Calculated properties

- La₂Pt₈NiPd [P6̄m2]: WC (remark: doubtful: it includes the strain energy of another functional's geometry) ΔH_mix relative to LaPt₄Ni (P6/mmm) and LaPt₄Pd (P6/mmm) 15.76 meV atom⁻¹